Calculated properties

DFT-HSE06 predicts that Zn replacing Ga (next to 1 In, 1 S and 2 Se) in a sheet of ordered In0.75Ga0.25Se0.75S0.25 (1 in 4) has an electron affinity of 5.32 eV.
DFT-r2SCAN gives a (110)-oriented wurtzite-derived Mg2SbN3 surface (5.1 Å film) an electron affinity of 4.26 eV.
DFT (LDA) gives a (010)-oriented InSb3Se6 surface (P21/m) (8.2 Å film) an electron affinity of 4.27 eV.
TASK gives an atomically thin sheet of TiBr2 (C2/m) (4 layers) an electron affinity of 4.01 eV.
HISS gives a (100)-oriented LuAgTe2 surface (P-421m) (10.3 Å film) an electron affinity of 4.42 eV.
HSEsol gives a (100)-oriented CsLiMgS2 surface (I-4m2) (6.2 Å film) an electron affinity of 2.51 eV.
HSEsol predicts that a (010)-oriented BeCd2SeTe2 surface (Imm2) (8.5 Å film) has an electron affinity of 3.58 eV.
DFT-HSE06 gives a (100)-oriented ordered Sn0.8Ge0.2Se surface (I4) (13.9 Å film) an electron affinity of 3.77 eV.
HISS predicts that a (0001)-oriented YLuO3 surface (R-3) (19.8 Å film) has an electron affinity of 0.77 eV.
DFT-HSE06 predicts that the (100) surface of YInSe3 (P21/m) (20.9 Å film) has an electron affinity of 3.69 eV.
DFT-r2SCAN predicts that a (110)-oriented Ca4AgCuN2 surface (Amm2) (5.7 Å film) has an electron affinity of 2.93 eV.
BEEF-vdW predicts that a (11-20) thin film of ZnSnSbBi (about 9 Å thick (on the ordered crystal's own axes), with As for the outermost Bi) has an electron affinity of 4.62 eV.
sX-LDA predicts that the (100) surface of Li2O (P42/mnm) (10.7 Å film) has an electron affinity of 1.04 eV.
DFT (LDA) predicts that a (100)-oriented Cs2MoOF5 surface (I4mm) (12.9 Å film) has an electron affinity of 3.48 eV.
DFT-PBEsol predicts that an atomically thin sheet of Pb2CdO2I2 has an electron affinity of 3.12 eV.
TASK gives a (110)-oriented LiCaCoH6 surface (F-43m) (7.1 Å film) an electron affinity of 2.30 eV.
DFT-PBEsol gives a (010)-oriented Cu2GeS3 surface (Imm2) (5.5 Å film) an electron affinity of 4.88 eV.
DFT-r2SCAN gives a (010)-oriented double perovskite Sr2LuBiO6 surface (5.9 Å film) an electron affinity of 3.63 eV.
HSEsol predicts that the (010) surface of Cs2Tl3Cl5 (C2/m) (9.1 Å film) has an electron affinity of 1.23 eV.
DFT-PBEsol gives a neutral Si vacancy defect (next to 4 Si) in a sheet of Si2Se (24-atom cell) (remark: doubtful) an electron affinity of 4.72 eV.
DFT-PBEsol gives a (110)-oriented BaSiF6 surface (Fm-3m) (12.1 Å film) an electron affinity of 2.24 eV.
HISS predicts that a (100)-oriented orthorhombic perovskite SmScO3 surface (5.7 Å film) has an electron affinity of 2.15 eV.
N12 gives the (11-20) surface of Cd4HgS4Se (R3m) (6.2 Å film) an electron affinity of 3.94 eV.
DFT-HSE06 predicts that a (110)-oriented AcBr2I surface (Cmcm) (8.9 Å film) has an electron affinity of 2.76 eV.